First-principles data

Ru diffusion along the coincidence interface of Ir(111) with Ti-terminated TiN(111), matched at 16:13 surface cells, rotated by 13.9°, TiN strained by 0.8% and 0.8% by PBEsol (remark: the same calculation in r2SCAN missed its lab check; an idealized interface; metastable, as the host can rebuild around the defect; not relaxed in its magnetic state) => activation energy in the easiest direction minus the bulk's -0.50 eV, activation energy in the easiest direction minus the bulk's, plus the segregation energy -0.47 eV
O diffusion along the metastable form of the coincidence interface of Mo(110) with two sheets of graphene, matched at 16:22 surface cells, rotated by 6.2°, graphene strained by -0.1% and -2.6% by RPBE+D4 (remark: the same calculation in r2SCAN missed its lab check; an idealized interface; its electronic state is unsure; its dispersion energy is unsure; some host atoms leave their sites in the lowest form; the path in the bulk is nearly flat, and its top is unsure; the clean interface may be only metastable) => activation energy in the easiest direction minus the bulk's 1.52 eV, activation energy in the easiest direction minus the bulk's, plus the segregation energy -2.40 eV
Re diffusion along the Σ7 (21-30)[0001] symmetric tilt grain boundary in hcp Ru by PBEsol (remark: the same calculation in r2SCAN missed its lab check; may depend on the cell's width) => activation energy in the easiest direction minus the bulk's -2.95 eV, activation energy in the easiest direction minus the bulk's, plus the segregation energy -3.13 eV
Si self-diffusion along the Σ3 (112)[1-10] symmetric tilt grain boundary in diamond-cubic Si, charge 0 by HSE06 (remark: not checked against measurements; not relaxed in its magnetic state) => activation energy in the easiest direction minus the bulk's -1.55 eV
Co diffusion along the Σ13 (431)[-111] symmetric tilt grain boundary in fcc Cu by r²SCAN (remark: this method missed its lab check; may depend on the cell's width) => activation energy in the easiest direction minus the bulk's -0.54 eV, activation energy in the easiest direction minus the bulk's, plus the segregation energy -0.54 eV
Mg diffusion along the Σ3 (112)[1-10] symmetric tilt grain boundary in fcc Al by RPBE (remark: the same calculation in r2SCAN missed its lab check; may depend on the cell's width) => activation energy in the easiest direction minus the bulk's -0.34 eV, activation energy in the easiest direction minus the bulk's, plus the segregation energy -0.55 eV